Computed values

| crystal | space group | system | method | remark | result |
|---|---|---|---|---|---|
| CaAl2As2 | R-3m | - | r2SCANh | - | magnetic moment 0.00 μ_B/atom |
| 2H-VSe2 | P63/mmc | - | r2SCAN+rVV10 | - | magnetic moment 0.00 μ_B/atom |
| (100) monoclinic CuAsTe surface | C2/m | - | the study of adsorption in HSE06+D4 (starting from r2SCAN+rVV10's structures) | - | HSE06-D4 E_ad of H 0.58 eV; HSE06-D4 E_ad of Cl 0.05 eV; E_ads(H) − E_ads(Cl) (HSE06+D4) 0.54 eV |
| CuAl5Se8 | F-43m | - | r2SCAN, averaged at 300 K, over all directions | - | mean hole effective mass m_h* 1.13 m₀ |
| CrSe2 | P-3m1 | - | r2SCAN+U+rVV10 | - | highest magnetic moment on any atom 2.83 μ_B; magnetisation μ_0M 0.46 T; Fermi-level spin polarization magnitude 37 %; energetic preference for ferromagnetism over the lowest-lying alternative ordering 16 meV per magnetic atom |
| (010) orthorhombic Ti3CO2 surface | Fddd | - | DFT-r2SCAN | - | surface energy per unit area 1.48 J/m² |
| (11-20) rhombohedral AlCdSbTe surface | R3m | - | HSE06, as a correction to r2SCAN+rVV10 | - | E_vac − E_VBM (HSE06) 5.38 eV; HSE06 electron affinity of the most stable surface 3.63 eV |
| tetragonal ordered In0.5Al0.5P | P-4m2 | Pt at the In position | r2SCAN, against HSE06's band edges | - | donor depth below E_c 1.71 eV; defect acceptor level above the valence band edge 1.13 eV; depth ΔE of the deepest defect level from the closer of E_c and E_v 1.13 eV |
| wakefieldite (yttrium vanadate) | - | (100)-oriented surface | band alignment (HSE06, as a correction to r2SCAN) | - | E_CBM − E_CBM(GaAs) at the HSE06 level -0.17 eV; hole barrier height Φ_h from GaAs (HSE06) 3.40 eV; lower of the electron and hole barriers from GaAs (HSE06, most stable facet) -0.17 eV |
| HgZn2S3 | Cc | - | evGW0 | - | calculated E_g 2.44 eV |
| rhombohedral InScSe2 | R-3m | P at the Se position | the study of a defect (r2SCAN+rVV10, against HSE06's band edges) | - | formation energy of the defect with the Fermi level at mid-gap, under growth conditions that favour it 0.16 eV |
| Nb4GaC2 | Cmcm | dilute Ag solute | DFT-r2SCAN | - | silver heat of solution 1.37 eV; Ag dissolution enthalpy under solute-saturated conditions 1.37 eV; ΔV per Ag atom 4.0 Å^3 |
| CaGe2Cl6 | P21/c | - | DFT-HSE06 | - | calculated E_g 4.79 eV |
| monoclinic ZrCu2Se3 | C2/m | - | an optimally tuned hybrid (PBE-based) | - | tuned short-range exact-exchange mixing parameter 29.7 %; spread Ω of the Wannier function used in the optimal tuning 2.58 Å² |
| Ag18MnN6Se5O18 | P1 | - | HSEsol | the magnetic order is undecided | highest magnetic moment on any atom 1.34 μ_B; magnetisation μ_0M 0.02 T |
| orthorhombic strontium zirconium oxide (SrZrO3) | Pnma | - | r2SCAN+rVV10 | - | crystal elongation from the Wulff construction 1.01; flatness of the Wulff construction 1; dominant facet family's share of the equilibrium crystal shape (ECS) area 39 %; ⟨γ⟩_Wulff 1.50 J/m²; formation energy of a 5 nm nanoparticle -3.490 eV atom⁻¹; equilibrium morphology sphericity 0.94 |